Calculated properties

Within PBEsol, the (0 1 0) IrPtSi₂ surface in P2₁/m (thickness t = 7.1 Å) is found to have a work function of 4.93 eV.
Within HSE06@PBE, the (1 1 0) zinc blende GaN surface in F4̄3m (thickness t = 11.3 Å) is found to have a theoretical bandgap of 2.80 eV. As measured, bulk GaN (zincblende, F-43m) has a band gap of 3.23 eV (direct, modulated photoreflectance).